First-principles data

| formula | space group | system | theory | sub-threshold swing S of the n-type device [mV per decade] | NMOS DIBL [mV/V] | electron mobility μe in the channel direction [cm²/(V s)] | Fröhlich scattering rate of electrons in the channel [per ps] |
|---|---|---|---|---|---|---|---|
| Hg₂BeTe₃ | Cmc2₁, #36 | carriers: electrons, level: amset, length: 16, thickness: 5, oxide: 1, gates: 2, supply: 0.7, off: -8 | r2SCAN | 68 | 53 | 834 | 27.0 |